First-principles data

orthorhombic CrVO4 in Cmcm; r2SCAN+U; electron mass (along c) 2.2 m_e; electron mass (along b) 2.8 m_e; electron mass (along a) 4.1 m_e
TlCuPuS3 in Cmcm; r2SCAN meta-GGA; electron mass (along a) 4.0 m_e; electron mass (along c) 5.4 m_e; electron mass (along b) 31 m_e
orthorhombic MnNdO3; r2SCAN+U; electron mass (along b) 0.47 m_e; electron mass (along a) 3.3 m_e; electron mass (along c) 3.8 m_e
CuInSrTe3 in P2_1/m; r2SCAN+rVV10; electron mass (along b) 0.24 m_e; electron mass (at 14° from a) 0.52 m_e; electron mass (at 14° from the normal to the ab plane) 1.5 m_e
AsNiO4 in I4_1md; r2SCAN+U; electron mass (in the ab plane) 3.2 m_e; electron mass (along c) 1.9 m_e
Rb3ScSe6U2 in C2/m; r2SCAN+rVV10; electron mass (along b) 0.26 m_e; electron mass (along a) 0.27 m_e; electron mass (normal to the ab plane) 0.84 m_e
Ge2K3Mg2Rb in Pm; r2SCAN meta-GGA; electron mass (along b) 0.11 m_e; electron mass (at 16° from [10−1]) 0.15 m_e; electron mass (at 15° from [101]) 0.18 m_e
C12H11N5O2S in Pc; r2SCAN+rVV10; electron mass (at 3° from a) 4.2 m_e; electron mass (at 3° from the normal to the ab plane) 7.1 m_e
GeHgSe4Sr in Ama2; r2SCAN+rVV10; electron mass (along c) 0.40 m_e; electron mass (along a) 0.42 m_e; electron mass (along b) 0.72 m_e
AtOU in P4/nmm; r2SCAN+rVV10; electron mass (in the ab plane) 0.90 m_e; electron mass (along c) 2.9 m_e
Cr3Mg2S8Sc in R-3m; r2SCAN meta-GGA; electron mass (in the ab plane) 0.93 m_e; electron mass (along c) 7.5 m_e
AlBO4Sr in Pccn; r2SCAN meta-GGA; electron mass (along b) 0.49 m_e; electron mass (along a) 0.52 m_e; electron mass (along c) 0.54 m_e
Na3Np2ScSe6 in C2/m; r2SCAN+rVV10; electron mass (along b) 0.33 m_e; electron mass (at 2° from a) 0.37 m_e; electron mass (at 2° from the normal to the ab plane) 0.83 m_e
RbSi3As3 in Pbam; r2SCAN+rVV10; electron mass (along c) 0.14 m_e; electron mass (along b) 2.5 m_e; electron mass (along a) 6.2 m_e
LiThNS in P4/nmm; r2SCAN meta-GGA; electron mass (in the ab plane) 0.42 m_e; electron mass (along c) 17 m_e
C10H8FeN4O2 in P-1; r2SCAN+rVV10; electron mass (at 18° from b) 5.8 m_e; electron mass (at 17° from the normal to the ab plane) 8.2 m_e; electron mass (at 17° from the normal to the bc plane) 24 m_e